Calculated properties

[HSE06-D3(BJ)//r2SCAN+rVV10] clean GaSb(110) surface, etch step *SbH + HCl(g) → Cl (on 1 Ga) + *SbH-H (HCl splitting its H-Cl bond; once the site has reacted with 1 HCl), lateral cell size: 1.58 nm² (remark: its k-points omit Γ, so the gap may be too wide): calculated HOMO–LUMO gap of the thin slab before the step, including surface states = 1.66 eV, vacuum-aligned HOMO level of the starting slab = -5.45 eV, pre-reaction lowest unoccupied energy level of the slab with respect to vacuum = -3.78 eV, calculated HOMO–LUMO gap of the thin slab at the transition state, including surface states = 1.67 eV, calculated post-reaction thin-slab bandgap (products adsorbed, surface states included) = 1.66 eV
[r2SCAN+rVV10] a-InGaZnO4 slab with a surface OH concentration of 6.9 per nm², reaction O-H* + W(NtBu)2(NMe2)2 → O-W(NtBu)2(NMe2)* + HNMe2 (first ligand exchange), computational cell spanning 1.16 nm^2 (remark: crowded by its periodic images; one patch of a glass that a learned potential made): ZPE contribution to E_a (from the adsorbed state) = -0.06 eV, zero-point vibrational energy (ZPVE) correction to the transition state energy with respect to the isolated reactants = -0.07 eV